{"formula": "rhombohedral CsKClI", "sg": "R3m, No. 160", "case": "applied [1-100]–[0001] shear of +3.38%", "xc": "WC", "calculated lowest direct bandgap [eV]": 3.783}
{"formula": "SnSe", "case": "sheet", "xc": "HSE06", "calculated lowest direct bandgap [eV]": 3.148}
{"formula": "AlSc2Ga3N6", "sg": "P3m1", "case": "+2% uniaxial strain along [0001]", "xc": "vdW-DF2", "calculated lowest direct bandgap [eV]": 1.671}
{"formula": "La2PbHfO6", "sg": "R-3", "xc": "HSEsol", "calculated lowest direct bandgap [eV]": 3.729}
{"formula": "trigonal ordered In0.5Al0.5P", "sg": "P3m1, No. 156", "case": "in the GaAlP2 lattice", "xc": "PW91", "calculated lowest direct bandgap [eV]": 1.987, "experiment": "In0.5Al0.5P (alloy, F-43m): smallest direct gap 2.61 eV (film, 6e+17 carriers per cm³, p-type cladding layer in laser structure, photoreflectance)"}
{"formula": "rhombohedral BiLaO3", "sg": "R3c, No. 161", "case": "pressurized to 2.5 GPa", "xc": "PBE", "calculated lowest direct bandgap [eV]": 3.304}
{"formula": "zinc-blende ZnS", "sg": "F-43m", "xc": "PBEsol", "calculated lowest direct bandgap [eV]": 2.364, "experiment": "band gap 3.54 eV (β, 300 K)"}
{"formula": "rhombohedral SrAl2HfO6", "sg": "R32, No. 155", "xc": "HSE06@PBE", "calculated lowest direct bandgap [eV]": 5.641}
{"formula": "Tl2AlGaSe2Te2", "case": "sheet", "xc": "HSE06+D3(BJ)", "calculated lowest direct bandgap [eV]": 1.532}
{"formula": "rhombohedral ordered Ge2.5Si0.5N4", "sg": "R-3m, No. 166", "case": "ε_biax = -0.8% in the (0001) plane", "xc": "PBE0@PBE", "calculated lowest direct bandgap [eV]": 4.130}
{"formula": "trigonal Y2Ge2O5", "sg": "P-3m1, No. 164", "xc": "PBE", "calculated lowest direct bandgap [eV]": 0.888}
{"formula": "Zn2SiO4", "sg": "I-42d", "xc": "HSE06@PBE", "calculated lowest direct bandgap [eV]": 4.747, "experiment": "Zn2SiO4 (willemite, R-3): band gap 5.4 eV"}
{"formula": "CdI2-type hafnium disulphide", "xc": "GW (G0W0@PBE)", "calculated lowest direct bandgap [eV]": 2.841}
{"formula": "tin(IV) selenide", "case": "two-dimensional structure", "xc": "HSE06", "calculated lowest direct bandgap [eV]": 1.876}
{"formula": "Nb2Mo2O11", "sg": "R-3m", "case": "on the lattice of V2Mo2O11", "xc": "LDA+U", "calculated lowest direct bandgap [eV]": 2.083}
{"formula": "cubic Na3OCl", "sg": "Pm-3m, No. 221", "case": "+2% biaxial strain in (001), no Poisson relaxation", "xc": "HSE06", "calculated lowest direct bandgap [eV]": 3.615}
{"formula": "γ-tungstic oxide", "case": "ε_biax = +2% in the (001) plane", "xc": "LDA", "calculated lowest direct bandgap [eV]": 1.075, "experiment": "unstrained WO3 (P21/c): smallest direct gap 3.5 eV (direct optical gap, photoelectrochemical)"}
{"formula": "monoclinic GeSi5", "sg": "Cm, No. 8", "case": "ε_biax = +2.4% in the (001) plane", "xc": "PBE0@PBE", "calculated lowest direct bandgap [eV]": 1.638}
{"formula": "Ge4SSe7", "sg": "C2", "xc": "HSE06@PBE", "calculated lowest direct bandgap [eV]": 2.757}
{"formula": "hexagonal ordered In0.75Ga0.25N", "sg": "P63mc, No. 186", "xc": "HSE06@PBE", "calculated lowest direct bandgap [eV]": 1.163}
{"formula": "Pb3HfZr2Se9", "sg": "P3m1", "case": "at 1 GPa", "xc": "B3LYP", "calculated lowest direct bandgap [eV]": 1.448}
{"formula": "calcite-type gallium borate", "sg": "R-3c, No. 167", "case": "ε_biax = +2% in the (10-10) plane", "xc": "HSE06@PBE", "calculated lowest direct bandgap [eV]": 5.711}
{"formula": "monoclinic Ge2Sb2Se5", "sg": "Cm, No. 8", "xc": "LAK", "remark": "doubtful: the gap is so narrow that the bands may be crossed or inverted", "calculated lowest direct bandgap [eV]": 0.276}
{"formula": "rhombohedral KClF2", "sg": "R-3m, No. 166", "xc": "PBEsol+D3", "calculated lowest direct bandgap [eV]": 3.510}